We ran r²SCAN+rVV10 on (Sc,V)-codoped HfO$_2$ in the non-polar Pbcn phase, with Sc on 6.25% and V on 6.25% of cation sites (stress-free, one quasi-random Hf28Sc2V2O64 cell) and found that its Bader charge of Sc (average) is 2.14 e, its Bader charge of Hf (average) is 2.73 e, its Bader charge of V (average) is 2.39 e and its Bader charge of O (average) is -1.34 e.